Computed values

When Hf15NbO32 in P1 is calculated with HSE06, the calculated VBM–CBM gap is 1.95 eV.

We ran r2SCANh on In7Ga24SiN32 in P-43m and found that its calculated VBM–CBM gap is 0.00 eV.

We ran r2SCAN+U on double perovskite NaGdMgWO6 and found that its calculated VBM–CBM gap is 4.01 eV.

We ran HSE06 on Ag2CdGeTe4 in I-4 and found that its calculated VBM–CBM gap is 0.84 eV.

We ran HSE06 on Li2MgCdAs2 in P-4m2 and found that its calculated VBM–CBM gap is 1.55 eV.

We ran r²SCAN on Sr3Cu2In3 in Cmcm and found that its calculated VBM–CBM gap is 0.00 eV.

We ran HSE06 on thorite (ThSiO4) and found that its calculated VBM–CBM gap is 6.92 eV.

When BiPtTe in P213 is calculated with HSE06 with spin-orbit coupling, the calculated VBM–CBM gap is 0.00 eV. Experimentally, BiPtTe (pyrite type) has a band gap of 0 eV (a metal, no gap).

We ran GW (G0W0 from r2SCAN) on ZnGaPS in R3m (start: r²SCAN) and found that its calculated VBM–CBM gap is 3.00 eV.

We ran r²SCAN on Na2GeOS2 in Cmc21 and found that its calculated VBM–CBM gap is 3.03 eV.

When Ge2Te3 in C2/m is calculated with HSE06, the calculated VBM–CBM gap is 1.16 eV.

When HgRu15C64O64 in C2/m is calculated with HSE06, the calculated VBM–CBM gap is 2.89 eV.